| crystal | system | theory | remark | result |
|---|---|---|---|---|
| bare (110) face of RuAl | F atom (bonded to Al of the surface) of reacted CF2 (split into CF (on Ru) and F (on Al)), θ = 1.00 nm⁻² | r²SCAN ΔSCF on r²SCAN+rVV10 geometries | its lab check passed, but had no case like this; other products may be lower | F 1s XPS peak position on a Fermi-referenced binding-energy scale calibrated with one measured line 684.19 eV |
| F-terminated amorphous Al$_2$O$_3$ (7.2 F nm⁻²) | surface F atom (bonded to Al, and to Al of the adsorbate; 0.6 Å below the adsorbate-free surface's top heavy atom; one of 2 alike) beside reacted AlMe3 (split into C2H6Al (on F) and CH3 (on Al)), θ = 0.90 nm⁻² | HSE06 ΔSCF on r²SCAN+rVV10 geometries | its lab check passed, but had no case like this; one small patch, and a learned potential made the glass; the surface is metastable, as it has a lower form; other products may be lower | binding energy E$_b$ of the fluorine 1s level with respect to the vacuum level of the surface without adsorbates (calibrated to one measured line) 693.64 eV |
| non-crystalline SiO$_2$ carrying 4.1 OH per nm² of surface | F atom (bonded to Ta; F-Ta 1.84 Å) of intact adsorbed TaF5, θ = 0.69 nm⁻² | HSE06 ΔSCF on r²SCAN+rVV10 geometries | its lab check passed, but had no case like this; one small patch, and a learned potential made the glass; the surface is metastable, as it has a lower form | binding energy E$_b$ of the fluorine 1s level with respect to the vacuum level of the surface without adsorbates (calibrated to one measured line) 692.09 eV |
| fluorinated monoclinic HfO2(-111), with 18.3 F per nm² | surface F atom (bonded to Hf; 0.5 Å below the adsorbate-free surface's top heavy atom) beside intact adsorbed iPrOH, coverage 0.76 per nm² | PBEsol ΔSCF on r²SCAN+rVV10 geometries | its lab check passed, but had no case like this; the surface is metastable, as it has a lower form; a bond of the surface opens | binding energy E$_b$ of the fluorine 1s level with respect to the vacuum level of the surface without adsorbates (calibrated to one measured line) 691.07 eV |
| Si(100)(2×1) with 0.5 ML NH$_2$ and 0.5 ML H paired on each dimer, with NH$_2$ confined to one side of the row | F atom (bonded to Si of the surface; one of 2 alike) of reacted F2 (split into 2 × F (on Si)), θ = 0.85 nm⁻² | PBEsol ΔSCF on r²SCAN+rVV10 geometries | other products may be lower | binding energy E$_b$ of the fluorine 1s level with respect to the vacuum level of the surface without adsorbates (calibrated to one measured line) 689.84 eV |